Computed values

trigonal Sn6Ge5Si [P3m1, #156], neutral point defect V_Sn (site 6 of 6), simulation box of 36 atoms by LAK -> electronic DOS in a window of about ±0.4 eV centered on the Fermi energy 0.182 states/eV per atom
tetragonal Ag4SnSe5(0 0 1) surface [I4/m, #87], d_slab = 8.2 Å by r2SCAN meta-GGA -> surface energy σ 0.39 J/m2